{"formula": "orthorhombic Pb3Se2Te", "sg": "Immm, no. 71", "case": "(001)-oriented surface, 19.8 Å slab", "xc": "DFT (LDA)", "conduction band minimum below the vacuum level [eV]": 4.52}
{"formula": "trigonal NiCo2Ge2", "sg": "P3m1, no. 156", "case": "neutral B interstitial defect (B_i), calculated in a cell of 30 atoms", "xc": "DFT (LDA)", "density of states within about 0.4 eV of the Fermi energy [states/eV per atom]": 0.787}
{"formula": "paraguanajuatite (Bi2Se3)", "case": "nanosheet, layer count 3", "xc": "DFT (LDA)", "ionization potential [eV]": 5.54}
{"formula": "orthorhombic ordered Sc0.4In0.2Al0.4N", "sg": "Imm2, no. 44", "xc": "SevenNet-0 (machine-learned potential)", "cell volume per atom [Å³/atom]": 10.7}
{"formula": "monoclinic Ba2LaNbO6", "sg": "C2/m, no. 12", "case": "(010)-oriented surface, 12.3 Å slab", "xc": "PET-MAD-S 1.6 (machine-learned potential)", "surface energy σ [J m⁻²]": 1.11}
{"formula": "trigonal ordered In0.25Ga0.75S", "sg": "P3m1, no. 156", "case": "Br substituting for S (Br_S) (site 3 of 4), substituted fraction x = 1/16", "xc": "r²SCAN+D3(BJ)", "substitution energy [eV]": 0.99}
{"formula": "monoclinic ordered InTe0.25Se0.5S0.25", "sg": "Cm, no. 8", "case": "nanosheet, layer count 2", "xc": "HSE06@PBE", "computed band-gap energy [eV]": 1.63}
{"formula": "TiSi", "case": "(010) thin film, around 8 angstroms thick, outermost titanium swapped out for hafnium", "xc": "DFT (PBEsol)", "vacuum work function [eV]": 3.63}